Crystal  Space group  Functional  Density of states N(E) averaged over approximately E$_{F}$ ± 0.2 eV [states/eV per atom]
orthorhombic Zr$_{3}$CN$_{2}$  Immm  PBEsol  0.286